Formula; Space group; Theory; Remark; Theoretical energy band gap [eV]; measured
AgMgGaTe3; P-4; HSEsol; -; 1.46; -
chalcopyrite LiInSe2; -; DD-RSH-CAM with spin-orbit coupling; -; 3.12; LiInSe2 (Pna21): band gap 2.85 eV
In4Se3S2; C2/m; HSE06; -; 1.64; -
orthorhombic Rb2CuTaS4 (rubidium copper tantalum sulfide); Fddd, orthorhombic; HSE06; -; 3.42; -
Lu2ZrO5; Cmcm; HSE06; -; 5.77; -
Zn12WMo11O48; C2; r2SCANh; -; 3.44; -
orthorhombic Sm3NS3; Pnma, orthorhombic; DD-RSH-CAM; 4f levels left out; 2.42; -
monoclinic AgZnGaSe3 (silver zinc gallium selenide); Cm, monoclinic; DD-r2SCANH with spin-orbit coupling; -; 1.35; -